| Formula | System | Method | Remark | Result |
|---|---|---|---|---|
| step in which adsorbed CH3CHC(C)O and adsorbed O react to give adsorbed CH2CHC(C)O and adsorbed OH on Mo(321) | - | harmonic transition-state theory on RPBE//rev-vdW-DF2 | - | 200 °C forward rate constant per site at unit coverages, log10(k/s⁻¹) 0.9; 300 °C forward rate constant per site at unit coverages, log10(k/s⁻¹) 3.1; 400 °C forward rate constant per site at unit coverages, log10(k/s⁻¹) 4.6; log10 kb (s⁻¹ per site, unit coverages) at 300 °C 1.9 |
| reaction cod* → cyclo[CCH2CH2CHCHCH2CH2CH]* + H* on Ir(111) | cod: 1,5-cyclooctadiene | harmonic transition-state theory on r2SCAN+rVV10//rev-vdW-DF2 | the same calculation in rev-vdW-DF2 missed its lab check on barriers | log10 of the forward rate constant in s⁻¹ at 200 °C 13.0; log10 of the forward rate constant in s⁻¹ at 300 °C 12.9; log10 of the forward rate constant in s⁻¹ at 400 °C 12.9; log10 kb (s⁻¹ per site, unit coverages) at 300 °C 7.9; base-10 logarithm of the reactive sticking coefficient at 300 °C 0.0 |
| the reaction CH3C(CH)CHC(C)CH2* → CH3C(C)CHC(C)CH2* + H* on Ru(10-15) | - | harmonic transition-state theory on RPBE//rev-vdW-DF2 | - | log10 of the forward rate constant in s⁻¹ at 200 °C 7.5; log10 of the forward rate constant in s⁻¹ at 300 °C 8.5; log10 of the forward rate constant in s⁻¹ at 400 °C 9.2; log10 kb (s⁻¹ per site, unit coverages) at 300 °C 1.4 |
| elementary step HCOOH* → HCOO* + H* on CH3C-covered Rh(111) with 4.0 preadsorbed CH3C per nm² | 1.01 nm² cell | harmonic transition-state theory on rev-vdW-DF2 | this method missed its lab check on clean surfaces' barriers | log10 of the forward rate constant in s⁻¹ at 200 °C 12.1; log10 of the forward rate constant in s⁻¹ at 300 °C 12.2; log10 of the forward rate constant in s⁻¹ at 400 °C 12.4; log10 kb (s⁻¹ per site, unit coverages) at 300 °C 6.4 |
| the reaction TaNBr* → TaN* + Br* on N-terminated ε-TaN(10-11) | - | harmonic transition-state theory on optB88-vdW//rev-vdW-DF2 | the same calculation in rev-vdW-DF2 missed its lab check on barriers | log10 of the forward rate constant in s⁻¹ at 200 °C 9.1; log10 of the forward rate constant in s⁻¹ at 300 °C 9.7; log10 of the forward rate constant in s⁻¹ at 400 °C 10.1; log10 kb (s⁻¹ per site, unit coverages) at 300 °C 9.6 |
| reaction MoF6* + SiH3* → MoF5* + SiH3F* on the Si-terminated tetragonal MoSi2(112) surface | - | harmonic transition-state theory on r2SCAN+rVV10//rev-vdW-DF2 | the same calculation in rev-vdW-DF2 missed its lab check on barriers; the saddle is only one stage's, and another may be higher; DFT didn't follow the whole path | 200 °C forward rate constant per site at unit coverages, log10(k/s⁻¹) -7.5; 300 °C forward rate constant per site at unit coverages, log10(k/s⁻¹) -4.1; 400 °C forward rate constant per site at unit coverages, log10(k/s⁻¹) -1.7; log10 kb (s⁻¹ per site, unit coverages) at 300 °C -4.9 |
| the reaction TiCl4* → TiCl3* + Cl* on Al-terminated γ-TiAl(110) | - | harmonic transition-state theory on rev-vdW-DF2 | this method missed its lab check on barriers | log10 of the forward rate constant in s⁻¹ at 200 °C 7.4; log10 of the forward rate constant in s⁻¹ at 300 °C 8.4; log10 of the forward rate constant in s⁻¹ at 400 °C 9.2; log10 kb (s⁻¹ per site, unit coverages) at 300 °C 11.5; base-10 logarithm of the reactive sticking coefficient at 300 °C 0.0 |
| reaction Al(dmap)Cl* → Al(dmap)* + Cl* on Al-terminated θ-CuAl2(001) | dmap: 1-dimethylamino-2-propoxide | harmonic transition-state theory on rev-vdW-DF2 | this method missed its lab check on barriers; the surface itself rearranges; an earlier saddle may be higher | log10 of the forward rate constant in s⁻¹ at 200 °C 7.1; log10 of the forward rate constant in s⁻¹ at 300 °C 8.0; log10 of the forward rate constant in s⁻¹ at 400 °C 8.7; log10 kb (s⁻¹ per site, unit coverages) at 300 °C 10.8 |
| the reaction C2H2* → 2 CH* on Ni/Si-terminated NiSi(111) | - | harmonic transition-state theory on rev-vdW-DF2 | this method missed its lab check on barriers | log10 of the forward rate constant in s⁻¹ at 200 °C -4.1; log10 of the forward rate constant in s⁻¹ at 300 °C -1.1; log10 of the forward rate constant in s⁻¹ at 400 °C 1.0; log10 kb (s⁻¹ per site, unit coverages) at 300 °C -0.3; base-10 logarithm of the reactive sticking coefficient at 300 °C 0.0 |
| reaction Al(CH3CH(CH3)O)(N(CH3)2)2* → Al(CH3CH(CH3)O)(N(CH3)2)* + N(CH3)2* on Al-terminated Al3Ti(110) | - | harmonic transition-state theory on RPBE//rev-vdW-DF2 | - | log10 of the forward rate constant in s⁻¹ at 200 °C 8.3; log10 of the forward rate constant in s⁻¹ at 300 °C 9.3; log10 of the forward rate constant in s⁻¹ at 400 °C 10.0; log10 kb (s⁻¹ per site, unit coverages) at 300 °C 4.6; base-10 logarithm of the reactive sticking coefficient at 300 °C -3.4 |
| cleavage of iodine from surface-bound SiH3I, with SiH3 and I both staying adsorbed, on C54-TiSi2(111) terminated by silicon | - | harmonic transition-state theory on RPBE//rev-vdW-DF2 | a pose with a barely broken bond is lower; it probably has a faster way to split; the reactant is unbound in this method, so this means little | log10 of the forward rate constant in s⁻¹ at 200 °C 7.9; log10 of the forward rate constant in s⁻¹ at 300 °C 8.6; log10 of the forward rate constant in s⁻¹ at 400 °C 9.2 |
| reaction AlCpCl2* → AlCpCl* + Cl* on Al-terminated Al3Ta(110) | - | harmonic transition-state theory on rev-vdW-DF2 | this method missed its lab check on barriers | log10 of the forward rate constant in s⁻¹ at 200 °C 8.3; log10 of the forward rate constant in s⁻¹ at 300 °C 9.1; log10 of the forward rate constant in s⁻¹ at 400 °C 9.7; log10 kb (s⁻¹ per site, unit coverages) at 300 °C 12.6; base-10 logarithm of the reactive sticking coefficient at 300 °C 0.0 |